First-principles data

[transition-state theory on optB88-vdW//r2SCAN+rVV10 (no better than guessing on published processes)] clean Ru(0001) compared with amorphous HfO2 with an OH density of 6.7 nm⁻², initial uptake of bis(ethylcyclopentadienyl)ruthenium after the inhibitor 3-hexyne (100 Pa; a layer with a one-molecule gap in each cell wherever it stays), precursor supplied at 10 Pa (remark: r2SCAN+rVV10 missed its lab check on sticking probabilities; first steps on ideal surfaces, not a film's selectivity; one patch of a glass that a learned potential made; this approach missed its lab check on selectivity; uptake on Ru(0001) is rough): log10 of the uptake rate on Ru(0001) over that on HfO2 (350 °C) = 4.1